1. ZrNbMn4 (No. 216): hybrid DFT (HSE06) density of states N(E) averaged over approximately EF ± 0.4 eV 0.429 states/eV per atom, spin polarization near EF 26.48 %, largest single-site spin moment (m_max) 3.847 μ_B
2. NiAl6 (10-11) (No. 148), 13.8 Å thick film: mTASK theoretical energy gap 0.00 eV
3. KTcO3 (001) (No. 11), 6.5 Å thick film: DFT (r2SCAN) ionisation energy 3.74 eV
4. CsAgPbF6 (No. 149), gallium substituting for lead (Ga_{Pb}), with 16.7% gallium: GAM (remark: doubtful: the moment doesn't fit the electron count, so bands are partly filled on this k-mesh) total spin magnetic moment of the cell 0.897 μ_B, largest single-site spin moment (m_max) 0.175 μ_B
5. Mg3RhAg2 (No. 123): MS1 density of states N(E) averaged over approximately EF ± 0.2 eV 0.280 states/eV per atom
6. tetragonal perovskite potassium niobium oxide, cobalt substituting for niobium (Co_{Nb}), with 25% cobalt: AM05 theoretical largest energy gap near the Fermi level 0.397 eV, theoretical ε(lowest unoccupied) − ε(highest occupied) 0.000 eV
7. CaCu7O12 (No. 204): MS-B86bl density of states N(E) averaged over approximately EF ± 0.4 eV 0.403 states/eV per atom
8. NbVW (Imma), neutral W vacancy, 36-atom cell: r2SCAN+SOC density of states N(E) averaged over approximately EF ± 0.4 eV 0.700 states/eV per atom